When an O atom (bonded to 2 Ga and 1 Zn; 3.76 Å from the defect) at interstitial H (charge -1; as a hydroxyl; nearest metals Ga at 2.4 Å, Ga at 2.6 Å, Zn at 2.6 Å, Ga at 2.7 Å and Zn at 2.9 Å) in amorphous gallium zinc oxide with an atomic Ga:Zn ratio of 5:1 is calculated with LAK on r²SCAN geometries (remark: such values missed their lab check; a learned potential made the glass; metals trap two of the electrons; includes a lasting rearrangement of the glass), the electric quadrupole coupling constant C_Q of the O-17 nucleus is 4.68 MHz.